First-principles data

At the PET-OMAD-S (machine-learned potential) level, MgCdZnO3 (P63mc) (remark: without LO-TO splitting) shows an ω_max(Γ) of 585 cm^-1.
At the SOGGA level, TiNbP2 (P-3m1) (fixed TiWP2 cell) shows a calculated energy gap of 0.00 eV.
At the MACE-MPA-0 (machine-learned potential) level, ZrPd3Au2 (Cmmm) (-2% biaxial strain in the (001) plane) shows a lowest optical phonon frequency at Γ (imaginary shown as negative) of 84.40 cm^-1.
According to SCAN, Zn3Al (P-6m2) has a volume of 14.6 Å³ per atom.
According to PET-OMAD-S (machine-learned potential), ZrScRh10 (C2/m) (-1.5% uniaxial strain along [100]) has a volume of 14.2 Å³ per atom.
According to SevenNet-0 (machine-learned potential), La2AlInO6 (R-3) (remark: doubtful: the cell is unstable against strain in DFT) has a modulus of rigidity (Hill average) of 49.80 GPa, a Young's modulus (Voigt–Reuss–Hill average) of 134.4 GPa, a VRH Poisson's ratio of 0.349, a longitudinal sound velocity vl (polycrystalline) of 5.663 km/s, a polycrystalline transverse sound velocity of 2.728 km/s and a Debye characteristic temperature from elastic data of 390.4 K.
At the HSE06 level, SnGeSi6 (P3m1) shows a calculated direct band gap of 0.573 eV.
According to PBEsol+D3(BJ), MgZn2In2Se6 (P1) (under biaxial strain of -1% in the (100) plane) has a calculated direct band gap of 0.888 eV.
At the PBEsol level, ScZrN (P-6m2) (under biaxial strain of +0.75% in the (11-20) plane) shows a lowest optical phonon frequency at Γ (imaginary shown as negative) of 43.23 cm^-1.
At the PBEsol level, CuCdAlSe3 (Cm) (remark: doubtful: the gap is so narrow that the bands may be inverted) shows a hole eff. mass (directional harmonic avg.) of 0.137 m0.
According to PBEsol, CaCo3ZnAl (P2/m) (remark: without LO-TO splitting) has an ω_max(Γ) of 382 cm^-1.
According to SevenNet-0 (machine-learned potential), BaRh3B2 (P6/mmm) (under biaxial strain of -1% in the (0001) plane) (remark: without LO-TO splitting) has an ω_max(Γ) of 447 cm^-1.
According to r2SCAN, SrLuAuS3 (Cmcm) has a volume of 22.3 Å³ per atom.
According to HSE06, Sc3Cu2Al (P4/mmm) (fixed Ti3Cu2Al cell) has a calculated energy gap of 0.00 eV.
At the MS1 level, Ca2Au3 (P-3m1) (fixed Ca2Cu3 cell) shows a calculated energy gap of 0.00 eV.
At the LDA level, AuPbSb (F-43m) shows a lowest optical phonon frequency at Γ (imaginary shown as negative) of 86.62 cm^-1.